First-principles data

Formula  Symmetry  System  Theory  Remark  Substitutional energy [eV]
Li3Bi  No. 194  selenium-for-bismuth substitution, 1 out of 6  revPBE+D3(BJ)  doubtful: it includes the strain energy of another functional's geometry  -0.86
Sb2Se2Te  -  bromine-for-tellurium substitution in a sheet, 1 out of 7  PBE  -  -0.41